## GaTcFe$_{2}$ (I4/mmm, No. 139)
DFT-r2SCAN results
total magnetic moment per atom: 0.00 μ_B/atom

## AlCsO$_{2}$ (1 1 0) (Fd$\bar{3}$m, No. 227)
DFT-r2SCAN results
surface formation energy: 1.05 J m-2